DFT results

[PBEsol on r2SCAN geometries] fluorinated (-111) facet of m-HfO₂ carrying 18.3 F per nm², one impact of a neutral 50 eV Xe atom, at normal incidence onto a 0 K slab, aimed 0.1 Å from the highest Hf, flight line 0.54 Å from F (height 1.8 Å above the top) and 0.10 Å from Hf (at the top) (remark: not checked against measurements; a longer run might end differently; one trajectory, not a mean; too near zero to tell its sign): ΔE from the pre-impact slab and free projectile to the relaxed slab and everything that left it, at rest = 1.22 eV
[RPBE on r2SCAN geometries] bare W(100), one impact of a neutral 25 eV He atom, incident along the normal, on a line that passes 1.86 Å from W at the top and 1.91 Å from W at the top, slab at 0 K (remark: not checked against measurements; one trajectory, not a mean): ΔE_lasting = E(relaxed slab with He) + E(whatever left it, at rest) − E(untouched slab) − E(free He) = 6.54 eV
[PBEsol on r2SCAN geometries] β-Si3N4(0001) with 6.0 NH2 and 6.0 NH per nm², after 6.0 exchanges per nm² of NH2 for Cl, one impact of a neutral 50 eV Ar atom, incident along the normal, aimed at a point 0.1 Å from the highest Si atom, on a line that passes 1.00 Å from Cl 1.7 Å above the top and 0.10 Å from Si 0.1 Å below the top, slab at 0 K (remark: not checked against measurements; an atom too slow to escape was removed all the same; one trajectory, not a mean): ΔE from the pre-impact slab and free projectile to the relaxed slab and everything that left it, at rest = 10.01 eV
[RPBE on r2SCAN geometries] free monolayer of h-BN, one impact of a neutral 50 eV Ar atom, incident at 30° from the normal, on a line that passes 1.01 Å from N at the top and 0.24 Å from B at the top, slab at 0 K (remark: not checked against measurements; one trajectory, not a mean): ΔE from the pre-impact slab and free projectile to the relaxed slab and everything that left it, at rest = 15.49 eV
[DFT-r2SCAN] Si(100)-(2×1)-H (one per dimer atom) with 6.8 F per nm² in place of H, one impact of a neutral 25 eV Ar atom, at normal incidence onto a 0 K slab, aimed 0.1 Å from the highest Si, flight line 0.59 Å from F (height 1.5 Å above the top) and 0.10 Å from Si (at the top) (remark: not checked against measurements; one trajectory, not a mean): ΔE from the pre-impact slab and free projectile to the relaxed slab and everything that left it, at rest = 3.26 eV
[PBEsol on r2SCAN geometries] bare (0001) face of Ru, one impact of a neutral 75 eV Ar atom, at normal incidence, lateral offsets 0.77 Å from Ru at the top and 1.30 Å from Ru 2.0 Å down from the top, surface at 0 K (remark: not checked against measurements; not converged with the k-mesh; one trajectory, not a mean): ΔE from the pre-impact slab and free projectile to the relaxed slab and everything that left it, at rest = 7.59 eV